optB86b-vdW run on ZrCoH₃ in Cmcm, no. 63 (remark: doubtful: it includes the strain energy of another functional's geometry) finished: formation energy = -0.4 eV per atom